Simulation summary

| crystal | space group | case | functional | calculated bandgap energy [eV] |
|---|---|---|---|---|
| CuLi₅O₄ | P-1, No. 2 | (100) facet, 9.9 Å film | r2SCAN+D3(BJ) | 1.41 |